Compound; Space group; Theory; Highest phonon frequency [cm-1]; Highest longitudinal phonon frequency at gamma [cm-1]; Mean phonon frequency [cm-1]; Debye temperature of the mean phonon frequency [K]; Widest phonon gap [cm-1]; Zero point energy [meV/atom]
In2AlAsSe3; Cm; r2SCAN+rVV10; 429; 429; 164; 315; 63; 30.5